compound; symmetry; functional; remark; excess enthalpy over a mechanical mixture of P63/mmc Nb2Co3Al and P63/mmc Nb2Ni3Al [meV/atom]
Al2NiCo5Nb4; Amm2, No. 38; r2SCAN+rVV10; doubtful: the cell and its end members may not have kept one structure; -3.791